Simulation summary

With PBEsol, we obtain for the (010) face of Zr2PtNi in Amm2, No. 38 (6.7 Å thin film) a surface energy per unit area of 1.99 J/m^2.